Calculated properties

Calculations on an ordered monolayer of the amine C8H19N (R-NH2 → RNH2*, R = octyl) on bare CoSi2(111), ending in a Si-Co-Si trilayer (4.1 molecules per nm², 2 per cell) with BEEF-vdW on rev-vdW-DF2 geometries (remark: this kind of calculation missed its lab check; such changes were mostly too negative; not every molecule is bonded to the surface) yield a work function shift relative to the uncoated surface of -2.41 eV. With optB88-vdW//rev-vdW-DF2, we obtain for the reaction RuCl(CO)2* → RuCl(CO)* + CO* on Al/Ru-terminated RuAl(110) (remark: the same calculation in rev-vdW-DF2 missed its lab check) an energy barrier for the surface reaction from the adsorbed initial state of 0.15 eV. With HSE06 hybrid DFT, we obtain for an Al vacancy near the interface of pseudomorphic Al0.25Ga0.75N on GaN(0001) (1.0 Å into the Al0.25Ga0.75N from interface 2, the N face, (000-1), of GaN against Al0.25Ga0.75N, at a site bonded to 4 N) (remark: one site in one model; this method missed its lab check) a 0/-1 CTL relative to the GaN VBM of 1.37 eV, a trap depth below the GaN conduction band edge, 0/-1 transition of 1.84 eV, a 0/-1 CTL relative to the Al0.25Ga0.75N VBM of 1.59 eV, a trap depth below the Al0.25Ga0.75N conduction band edge, 0/-1 transition of 2.12 eV, a -1/-2 CTL relative to the GaN VBM of 1.76 eV and a trap depth below the GaN conduction band edge, -1/-2 transition of 1.45 eV. Calculations on substitutional magnesium on the boron site (Mg_B) in h-BN (at the measured lattice, charge +1, spin 1, about C3v symmetry, nucleus: Mg with 4 N at 1.99 to 2.11 Å, part of the defect, 1.99 Å from the atom with the most spin) with PBEsol on HSE06 geometries (remark: the isotropic part lacks core polarization) yield a ²⁵Mg isotropic hyperfine coupling constant of 5.20 MHz and an anisotropic ²⁵Mg hyperfine coupling constant b (A∥ = a + 2b) of 0.09 MHz. Calculations on an MFM capacitor of tetragonal (P4mm) PbTiO3 (001) with its Ru-terminated RuAl(001) top and bottom electrodes shorted (16 cation planes thick, ending in TiO2 below and PbO above, CsCl-type RuAl strained to fit the film, abrupt single-domain model, polarized toward the top interface, planes counted from the interface that the polarization points away from) with r2SCAN+rVV10 (remark: not checked against measurements; the electrode is strained by up to 8.0%) yield an average cation Bader charge in cation layer 7 of 2.29 e, an average cation Bader charge in cation layer 8 of 1.43 e, an average cation Bader charge in cation layer 9 of 2.29 e, an average cation Bader charge in cation layer 10 of 1.43 e, an average cation Bader charge in cation layer 11 of 2.29 e and an average cation Bader charge in cation layer 12 of 1.43 e. Calculations on the etch step *Al + *NH + HF(g) + HF(g) → *Al-F + *NH-H + HF(g) (HF splitting its H-F bond over Al and NH, with a second HF as the proton's relay) on AlN(10-10) surface with one terminal Al-F bond per top-layer Al and one terminal N-H bond per top-layer N (0.93 nm² cell) with r2SCAN+rVV10 (remark: the product has a lower form) yield a slab HOMO energy vs. vacuum after reaction, with any gas-phase product removed of -8.41 eV, a vacuum-aligned lowest unoccupied level of the product slab, free of gaseous products of -3.18 eV and a change in outward dipole moment per cell after the reaction step and removal of any gaseous product, relative to the surface before the step of 0.07 e Å. Calculations on gaseous P(SMe)3 (name: tris(methanethiolato)phosphine) with G0W0@ωB97X-D3(BJ)//ωB97X-D3(BJ) (remark: not checked against measurements) yield a binding energy of occupied level 12, counted from the highest, with levels of like energy grouped of 20.3 eV, a binding energy of occupied level 13, counted from the highest, with levels of like energy grouped of 22.0 eV, a binding energy of occupied level 14, counted from the highest, with levels of like energy grouped of 24.2 eV and a binding energy of occupied level 15, counted from the highest, with levels of like energy grouped of 25.0 eV. Calculations on substitutional silicon on the aluminum site neighboring substitutional silicon on the aluminum site (Si_Al–Si_Al) in sapphire (Al2O3) (in its lowest form at each charge) with r2SCAN meta-GGA (remark: not checked against measurements) yield a relaxation volume of the defect with charge -2, electron chemical potential at the VBM of 21.4 Å^3, a defect relaxation volume in charge state -2 at EF = E_CBM of 5.5 Å^3, a slope of defect formation energy vs. (001) biaxial tensile strain, charge state -2, Fermi level at VBM of -749 meV/% and a dE_f/dε (uniaxial stress ∥ [100], tensile ε > 0, q = -2, EF = E_VBM) of -264 meV/%.